Computed values

Q: What does PBE give for Hf3CN2 (space group Immm)?
A: The lattice constant a is 3.237 Å, the length of lattice vector b is 4.567 Å, the c is 9.713 Å, the density ρ is 13.31 g cm⁻³, the nearest-neighbor distance averaged over all atoms is 2.276 Å and the min. internuclear distance is 2.268 Å.

Task: estimate the PBE result for the (0001) facet of corundum-type In2O3 (space group R-3c) (9.8 Å thick).
Answer: surface energy σ 1.03 J/m²

Q: What does PBE give for the (010) facet of HfTiO4 (space group Pc) (14.2 Å thick)?
A: The CBM depth below vacuum is 4.82 eV.

Task: estimate the PET-MAD-S 1.6 (machine-learned potential) result for GaAl4As4Sb (space group R3m).
Answer: bulk modulus B_0 63 GPa